Computed values

rhombohedral rubidium niobate (RbNbO₃) [R3̄, No. 148]
functional: r2SCAN
total magnetic moment per atom: 0.00 Bohr magnetons per atom

orthorhombic Co₂GeTe₅ [Pnnm, No. 58], non-spin-polarized
functional: r²SCAN+rVV10
theoretical density: 7.25 g/cm³
atomization energy per atom: 3.31 eV atom⁻¹
density of states at the Fermi energy: 0.654 per eV per atom

tetragonal CdZn₃Si₄As₈ [P4̄, No. 81], light: 638, lifetime: 1, gap: HSE06, bands: semilocal
functional: a photovoltaic cell's simulation (drift-diffusion, with HSE06's gap and AMSET on r²SCAN's bands)
monochromatic cell efficiency η at 638 nm: 52.6 %
Voc under 638 nm laser irradiation: 1.27 V
short-circuit current per unit incident power under 638 nm laser illumination: 506 mA/W
FF under 638 nm laser irradiation: 82 %

monoclinic ZrMoO₅ [C2/c, No. 15]
functional: HSE06
computed lowest direct bandgap: 3.62 eV

SrGaS3 [P21/c]
functional: r2SCAN
volume per atom: 23.6 Å3/atom

Ti5B9C [Amm2]
functional: r2SCAN
modulus of rigidity: 254.4 GPa
E: 579 GPa

orthorhombic Y₃MoN₅ [Pbcm, No. 57]
functional: r2SCAN
volume per atom: 16.1 Å3/atom

orthorhombic SrReO₃ [Cmc2₁, No. 36]
functional: r2SCAN
largest atom-resolved magnetic moment: 1.49 Bohr magnetons
μ0M: 0.53 T

trigonal ScAg₃GaBi₃ [P3m1, No. 156]
functional: r²SCAN+rVV10
volume per atom: 24.2 Å3/atom

BaRuI6 [P-1]
functional: r²SCAN+rVV10
volume per atom: 39.3 Å3/atom

Bi2TeO6 [Cmce], (131) surface
functional: r2SCAN
γ_surf: 0.91 J/m²

rhombohedral BaAlRhO₄ [R3̄, No. 148]
functional: r2SCAN
volume per atom: 15.0 Å3/atom